First-principles data

With r2SCAN+rVV10, we obtain for N2TeS2 in #12 an avg. Bader vol. (N) of 18.9 Å^3, an avg. Bader vol. (Te) of 19.5 Å^3 and an avg. Bader vol. (S) of 29.5 Å^3.

With r2SCAN meta-GGA, we obtain for Ba2LaF7 in #14 a F 2p electron count per atom (filled states) of 5.7 and a normalized first moment of the occupied F 2p projected density of states about the VBM of -1.05 eV.

Calculations on Ti4TaIr in C2/m with r2SCAN meta-GGA yield an avg. Bader vol. (Ti) of 11.9 Å^3, an avg. Bader vol. (Ta) of 22.9 Å^3 and an avg. Bader vol. (Ir) of 27.4 Å^3.

With r2SCAN meta-GGA, we obtain for LaTiN2 in #59 a real permittivity ε′ at 633 nm of -0.16 and an imaginary permittivity ε″ at 633 nm of 5.7.

Calculations on ScPd2Zn2 in #12 with r2SCAN meta-GGA yield a density of states at the Fermi energy of 0.37 per eV per atom.

With r2SCAN meta-GGA, we obtain for AuCu3-type UGe3 a net magnetization of 0.00 μB per atom.

With r2SCAN meta-GGA, we obtain for ZrNiAl3 in Pnma a plasma energy of 3.11 eV, a Fermi-surface rms average of vF of 3.76 ×10⁵ m/s, a product of resistivity and mean free path of 20.1 ×10⁻¹⁶ Ω m², a plasma frequency along the direction where it is lowest of 2.21 eV, a plasma frequency along the direction where it is highest of 4.28 eV and a product of resistivity and electron mean free path along the most favourable axis of 10.8 ×10⁻¹⁶ Ω m².

With r2SCAN+rVV10, we obtain for AgTeO4 in #10 a dNN(Te–O) of 1.90 Å and a dNN(Ag–O) of 2.10 Å.

Calculations on SrPt3Rh4O12 in #204 with r2SCAN meta-GGA yield a real permittivity ε′ at 633 nm of 9.2 and an imaginary permittivity ε″ at 633 nm of 5.1.

Calculations on SrRh6Sn3Si in #187 with r2SCAN meta-GGA yield a Si 3p electron count per atom (filled states) of 2.6 and an occupied Si 3p band centre relative to EF of -4.36 eV.

Calculations on VCrMnRu in #216 with r2SCAN meta-GGA yield a volume dependence of the magnetic moment, ∂ln m/∂ln V of 1.30 and a bulk modulus of elasticity of 164 GPa.

With r2SCAN meta-GGA, we obtain for La5YMg6 in #65 a bulk modulus K of 35 GPa.